Crystal; Space group; Case; Method; Result
cubic antiperovskite Mg3AsN; -; -; r2SCAN; "αh 1.05; Eb (hole polaron) 46 meV; polaron-renormalised hole mass 0.71 m_e; ⟨ħω_LO⟩ 43 meV"
Y3CuGeSe7; P63; -; r2SCAN; "largest phonon frequency in the Brillouin zone 303 cm-1; highest long-wavelength LO phonon frequency ωLO 303 cm-1; centroid of the phonon DOS 145 cm-1; Debye characteristic temperature from the first moment of the phonon spectrum 278 K; largest phonon band gap 31 cm-1; zero-point vibrational energy (ZPVE) 26.9 meV per atom"
CaTa2O3(PO4)2; C2/c; electrons; HSE06 + SOC; "Seebeck coefficient (1e+18 cm⁻³ doping, 900 K) -770 uV/K; Seebeck coefficient (1e+19 cm⁻³ doping, 900 K) -572 uV/K; Seebeck coefficient (1e+20 cm⁻³ doping, 900 K) -373 uV/K; Seebeck coefficient (1e+21 cm⁻³ doping, 900 K) -177 uV/K"
BaMn(SeO4)2; R-3; at 300 K; r2SCAN+U; "frequency ω at which the normalized cumulative κL reaches 50% 51 cm-1; frequency ω at which the normalized cumulative κL reaches 90% 154 cm-1"